{"formula": "gaseous Ru(CO)4(PMe3)", "case": "name: tetracarbonyl(trimethylphosphine)ruthenium", "xc": "binary-encounter-Bethe (BEB) theory on G0W0 levels//ωB97X-D3(BJ)", "remark": "not checked against measurements", "Maxwell-averaged electron ionisation rate coefficient ⟨σv⟩ at T_e = 2 eV [m³/s]": 1.2e-15, "Maxwell-averaged electron ionisation rate coefficient ⟨σv⟩ at T_e = 3 eV [m³/s]": 7.6e-15, "Maxwell-averaged electron ionisation rate coefficient ⟨σv⟩ at T_e = 5 eV [m³/s]": 4.3e-14, "Maxwell-averaged electron ionisation rate coefficient ⟨σv⟩ at T_e = 10 eV [m³/s]": 2.1e-13}
{"formula": "gaseous Ni(OH)(dmamp)", "case": "name: (1-dimethylamino-2-methyl-2-propoxo)(hydroxo)nickel", "xc": "binary-encounter-Bethe (BEB) theory on G0W0 levels//ωB97X-D3(BJ)", "remark": "not checked against measurements", "Maxwell-averaged electron ionisation rate coefficient ⟨σv⟩ at T_e = 2 eV [m³/s]": 5.5e-16, "Maxwell-averaged electron ionisation rate coefficient ⟨σv⟩ at T_e = 3 eV [m³/s]": 4.5e-15, "Maxwell-averaged electron ionisation rate coefficient ⟨σv⟩ at T_e = 5 eV [m³/s]": 3e-14, "Maxwell-averaged electron ionisation rate coefficient ⟨σv⟩ at T_e = 10 eV [m³/s]": 1.6e-13}
{"formula": "gaseous CBr3", "case": "name: tribromomethyl radical", "xc": "binary-encounter-Bethe (BEB) theory on G0W0 levels//ωB97X-D3(BJ)", "remark": "not checked against measurements", "Maxwell-averaged electron ionisation rate coefficient ⟨σv⟩ at T_e = 2 eV [m³/s]": 5.2e-16, "Maxwell-averaged electron ionisation rate coefficient ⟨σv⟩ at T_e = 3 eV [m³/s]": 4e-15, "Maxwell-averaged electron ionisation rate coefficient ⟨σv⟩ at T_e = 5 eV [m³/s]": 2.4e-14, "Maxwell-averaged electron ionisation rate coefficient ⟨σv⟩ at T_e = 10 eV [m³/s]": 1.2e-13}
{"formula": "gaseous WMe3", "case": "name: trimethyltungsten", "xc": "binary-encounter-Bethe (BEB) theory on Hartree-Fock orbitals with an ωB97M-V threshold", "remark": "not checked against measurements", "Maxwell-averaged electron ionisation rate coefficient ⟨σv⟩ at T_e = 2 eV [m³/s]": 9.3e-16, "Maxwell-averaged electron ionisation rate coefficient ⟨σv⟩ at T_e = 3 eV [m³/s]": 5.3e-15}
{"formula": "gaseous NO2", "case": "name: nitrogen dioxide", "xc": "binary-encounter-Bethe (BEB) theory on G0W0 levels//ωB97X-D3(BJ)", "remark": "not checked against measurements", "Maxwell-averaged electron ionisation rate coefficient ⟨σv⟩ at T_e = 2 eV [m³/s]": 2.9e-17, "Maxwell-averaged electron ionisation rate coefficient ⟨σv⟩ at T_e = 3 eV [m³/s]": 3.3e-16, "Maxwell-averaged electron ionisation rate coefficient ⟨σv⟩ at T_e = 5 eV [m³/s]": 3e-15, "Maxwell-averaged electron ionisation rate coefficient ⟨σv⟩ at T_e = 10 eV [m³/s]": 2e-14}
{"formula": "gaseous RuCl2Br2", "case": "name: dibromodichlororuthenium", "xc": "binary-encounter-Bethe (BEB) theory on G0W0 levels//ωB97X-D3(BJ)", "remark": "not checked against measurements", "Maxwell-averaged electron ionisation rate coefficient ⟨σv⟩ at T_e = 2 eV [m³/s]": 5.7e-16, "Maxwell-averaged electron ionisation rate coefficient ⟨σv⟩ at T_e = 3 eV [m³/s]": 4.8e-15, "Maxwell-averaged electron ionisation rate coefficient ⟨σv⟩ at T_e = 5 eV [m³/s]": 3.1e-14, "Maxwell-averaged electron ionisation rate coefficient ⟨σv⟩ at T_e = 10 eV [m³/s]": 1.6e-13}
{"formula": "gaseous 2-C4F8", "case": "name: (E)-octafluoro-2-butene", "xc": "binary-encounter-Bethe (BEB) theory on G0W0 levels//ωB97X-D3(BJ)", "remark": "not checked against measurements", "Maxwell-averaged electron ionisation rate coefficient ⟨σv⟩ at T_e = 2 eV [m³/s]": 4.5e-17, "Maxwell-averaged electron ionisation rate coefficient ⟨σv⟩ at T_e = 3 eV [m³/s]": 6.3e-16, "Maxwell-averaged electron ionisation rate coefficient ⟨σv⟩ at T_e = 5 eV [m³/s]": 6.9e-15, "Maxwell-averaged electron ionisation rate coefficient ⟨σv⟩ at T_e = 10 eV [m³/s]": 5.7e-14}
{"formula": "gaseous La(CF3)2", "case": "name: bis(trifluoromethyl)lanthanum", "xc": "binary-encounter-Bethe (BEB) theory on G0W0 levels//ωB97X-D3(BJ)", "remark": "not checked against measurements", "Maxwell-averaged electron ionisation rate coefficient ⟨σv⟩ at T_e = 2 eV [m³/s]": 1.5e-15, "Maxwell-averaged electron ionisation rate coefficient ⟨σv⟩ at T_e = 3 eV [m³/s]": 6.2e-15, "Maxwell-averaged electron ionisation rate coefficient ⟨σv⟩ at T_e = 5 eV [m³/s]": 2.5e-14, "Maxwell-averaged electron ionisation rate coefficient ⟨σv⟩ at T_e = 10 eV [m³/s]": 1.1e-13}